r2SCAN+rVV10 predicts that Ba3PdAs4 [#71] has an opaque-surface solar absorptance α_sol of 65 %, a visible light transmittance of a 10 nm film of 43 %, a bandwidth of hyperbolic dispersion of 0.00 eV and an average interband ε₂ between 800 and 2500 nm of 6.7. r2SCAN predicts that Cu6GaO8 [#225] has an opaque-surface solar absorptance α_sol of 73 %, a visible light transmittance of a 10 nm film of 69 % and an average interband ε₂ between 800 and 2500 nm of 9.6. r2SCAN predicts that Sr2CoPdN [#123] has an opaque-surface solar absorptance α_sol of 54 %, a visible light transmittance of a 10 nm film of 32 %, a bandwidth of hyperbolic dispersion of 0.00 eV and an average interband ε₂ between 800 and 2500 nm of 18. r2SCAN gives Ac2Zn6Si3 [#189] an opaque-surface solar absorptance α_sol of 42 %, a visible light transmittance of a 10 nm film of 13 %, a bandwidth of hyperbolic dispersion of 0.00 eV and an average interband ε₂ between 800 and 2500 nm of 28. r2SCAN+rVV10 gives InTaI6 [#12] an opaque-surface solar absorptance α_sol of 68 %, a visible light transmittance of a 10 nm film of 52 %, a bandwidth of hyperbolic dispersion of 0.92 eV and an average interband ε₂ between 800 and 2500 nm of 3.4. r2SCAN+rVV10 gives CaAuBi [#186] an opaque-surface solar absorptance α_sol of 51 %, a visible light transmittance of a 10 nm film of 18 %, a bandwidth of hyperbolic dispersion of 0.00 eV and an average interband ε₂ between 800 and 2500 nm of 12. r2SCAN+rVV10 predicts that Sr2EuSe3 [P-3m1] has an opaque-surface solar absorptance α_sol of 83 %, a visible light transmittance of a 10 nm film of 88 %, a bandwidth of hyperbolic dispersion of 0.00 eV and an average interband ε₂ between 800 and 2500 nm of 1.5. r2SCAN+rVV10 gives AmTc2O8 [P-3m1] an opaque-surface solar absorptance α_sol of 76 %, a visible light transmittance of a 10 nm film of 80 %, a bandwidth of hyperbolic dispersion of 0.00 eV and an average interband ε₂ between 800 and 2500 nm of 8.9. r2SCAN gives NpCuPO [#129] an opaque-surface solar absorptance α_sol of 56 %, a visible light transmittance of a 10 nm film of 38 % and an average interband ε₂ between 800 and 2500 nm of 20. r2SCAN gives VGaAl2 [I-4m2] an opaque-surface solar absorptance α_sol of 48 %, a visible light transmittance of a 10 nm film of 17 %, a bandwidth of hyperbolic dispersion of 0.00 eV and an average interband ε₂ between 800 and 2500 nm of 17. r2SCAN predicts that LiHoGe [#189] has an opaque-surface solar absorptance α_sol of 52 %, a visible light transmittance of a 10 nm film of 21 %, a bandwidth of hyperbolic dispersion of 0.00 eV and an average interband ε₂ between 800 and 2500 nm of 11. r2SCAN predicts that Ag6(BO4)(SO4) [#141] has an opaque-surface solar absorptance α_sol of 81 %, a visible light transmittance of a 10 nm film of 82 %, a bandwidth of hyperbolic dispersion of 0.23 eV and an average interband ε₂ between 800 and 2500 nm of 3.2. r2SCAN gives Sr2CoPtN [P4/mmm] an opaque-surface solar absorptance α_sol of 54 %, a visible light transmittance of a 10 nm film of 31 %, a bandwidth of hyperbolic dispersion of 0.00 eV and an average interband ε₂ between 800 and 2500 nm of 18. r2SCAN+rVV10 predicts that CuGaTiTe3 [#11] has an opaque-surface solar absorptance α_sol of 53 %, a visible light transmittance of a 10 nm film of 25 %, a bandwidth of hyperbolic dispersion of 0.00 eV and an average interband ε₂ between 800 and 2500 nm of 15. r2SCAN+rVV10 predicts that La2SbN [#129] has an opaque-surface solar absorptance α_sol of 65 %, a visible light transmittance of a 10 nm film of 42 %, a bandwidth of hyperbolic dispersion of 0.00 eV and an average interband ε₂ between 800 and 2500 nm of 4.7. r2SCAN predicts that Ca2MgAsN [#123] has an opaque-surface solar absorptance α_sol of 72 %, a visible light transmittance of a 10 nm film of 64 %, a bandwidth of hyperbolic dispersion of 0.00 eV and an average interband ε₂ between 800 and 2500 nm of 2.3. r2SCAN predicts that Ba4Pd3Pt [Pmm2] has an opaque-surface solar absorptance α_sol of 54 %, a visible light transmittance of a 10 nm film of 37 %, a bandwidth of hyperbolic dispersion of 0.00 eV and an average interband ε₂ between 800 and 2500 nm of 22. r2SCAN+rVV10 predicts that Ag2SnTe3 [Imm2] has an opaque-surface solar absorptance α_sol of 69 %, a visible light transmittance of a 10 nm film of 57 %, a bandwidth of hyperbolic dispersion of 0.00 eV and an average interband ε₂ between 800 and 2500 nm of 7.4. r2SCAN gives BaCaSn3 [#64] an opaque-surface solar absorptance α_sol of 49 %, a visible light transmittance of a 10 nm film of 20 %, a bandwidth of hyperbolic dispersion of 0.00 eV and an average interband ε₂ between 800 and 2500 nm of 18. r2SCAN+rVV10 predicts that In2Po3 [#44] has an opaque-surface solar absorptance α_sol of 62 %, a visible light transmittance of a 10 nm film of 34 %, a bandwidth of hyperbolic dispersion of 0.00 eV and an average interband ε₂ between 800 and 2500 nm of 4.8. r2SCAN predicts that HfPTe [#71] has an opaque-surface solar absorptance α_sol of 59 %, a visible light transmittance of a 10 nm film of 37 %, a bandwidth of hyperbolic dispersion of 0.00 eV and an average interband ε₂ between 800 and 2500 nm of 15. r2SCAN+rVV10 predicts that RbCuZrTe2S [Cmcm] has an opaque-surface solar absorptance α_sol of 67 %, a visible light transmittance of a 10 nm film of 35 %, a bandwidth of hyperbolic dispersion of 0.00 eV and an average interband ε₂ between 800 and 2500 nm of 4.9. r2SCAN+rVV10 gives K2N3 [Fdd2] an opaque-surface solar absorptance α_sol of 57 %, a visible light transmittance of a 10 nm film of 85 %, a bandwidth of hyperbolic dispersion of 1.71 eV and an average interband ε₂ between 800 and 2500 nm of 0.16. r2SCAN+rVV10 gives RbKZn2BiAs [#156] an opaque-surface solar absorptance α_sol of 69 %, a visible light transmittance of a 10 nm film of 42 %, a bandwidth of hyperbolic dispersion of 0.00 eV and an average interband ε₂ between 800 and 2500 nm of 3.5.